r2SCAN meta-GGA predicts that Sr₅Ca₃N₄Se in No. 8 (remark: doubtful: the cell and its end members may not have kept one structure) has an E_mix (ref. Ca₈N₄Se and Sr₈N₄Se, both F-43m) of -15.39 meV atom⁻¹.